First-principles data

PBEsol on HSE06 geometries run on ZB InP, Pt replacing In (Pt_In), charge +1, spin 1, about Cs symmetry, nucleus: Pt with 4 P at 2.32 to 2.36 Å, part of the defect and with the most spin (remark: transition-metal guests' couplings missed their lab check; the ground state is unsure; the orbital term is left out, and may be large) finished: anisotropic ¹⁹⁵Pt hyperfine coupling constant b (A∥ = a + 2b) = -74.3 MHz
r2SCAN on HSE06 geometries run on α-Al2O3, interstitial Pt atom (Pt_i), charge +1, spin 1/2, about C1 symmetry, nucleus: Pt with 5 O at 2.02 to 2.31 Å and 1 Al at 2.19 Å, part of the defect and with the most spin (remark: transition-metal guests' couplings missed their lab check; the orbital term is left out, and may be large; in a test radical the isotropic part was over 25% off the all-electron value) finished: anisotropic ¹⁹⁵Pt hyperfine coupling constant b (A∥ = a + 2b) = -277 MHz
r2SCAN on HSE06 geometries run on wurtzite GaN in #186, interstitial Pt atom (Pt_i), charge +3, spin 1/2, about C1 symmetry, nucleus: Pt with 6 N at 2.05 to 2.40 Å and 4 Ga at 2.40 to 2.71 Å, part of the defect and with the most spin (remark: transition-metal guests' couplings missed their lab check; this charge is never the stable one; the orbital term is left out, and may be large; in a test radical the isotropic part was over 25% off the all-electron value) finished: anisotropic ¹⁹⁵Pt hyperfine coupling constant b (A∥ = a + 2b) = 141 MHz
DD-PBE0 on HSE06 geometries run on wurtzite AlN, Pt replacing Al (Pt_Al), charge -1, spin 1, about Cs symmetry, nucleus: Pt with 4 N at 2.11 to 2.17 Å, part of the defect and with the most spin (remark: transition-metal guests' couplings missed their lab check; the orbital term is left out, and may be large) finished: anisotropic ¹⁹⁵Pt hyperfine coupling constant b (A∥ = a + 2b) = -88.7 MHz
DD-PBE0 on HSE06 geometries run on monoclinic ZrO2, Pt replacing Zr (Pt_Zr), charge +1, spin 1/2, about C1 symmetry, nucleus: Pt with 6 O at 1.93 to 2.10 Å, part of the defect, 1.93 Å from the atom with the most spin (remark: transition-metal guests' couplings missed their lab check; the orbital term is left out, and may be large) finished: anisotropic ¹⁹⁵Pt hyperfine coupling constant b (A∥ = a + 2b) = -137 MHz